Simulation summary

a-InGaZnO4 (cooling rate 270 K/ps), Zn atom (with a share of the trapped electrons; neighbours O at 2.00, 2.01, 2.14 and 2.15 Å; nearest metal In at 2.72 Å; 5.16 Å from the defect) at an O vacancy holding one H (charge -1; as H on metal; the missing O was bonded to 2 In and 2 Ga; nearest metals Ga at 2.1 Å, In at 2.4 Å, Ga at 2.4 Å, In at 2.8 Å and In at 3.2 Å) by r2SCAN (remark: such values missed their lab check; a learned potential made the glass; it may ionize in a larger cell; metals trap two of the electrons, and in HSE06 such forms are almost never as stable as charge +1; includes a lasting rearrangement of the glass; the sign means little, as η is near 1) => nuclear quadrupole coupling constant C_Q of ⁶⁷Zn -14.8 MHz, EFG asymmetry parameter η 0.90